Calculations on PdGe in contact with InAlAs2 (001) with r2SCAN yield an interfacial energy per unit area (γ_int) of 0.79 J/m2.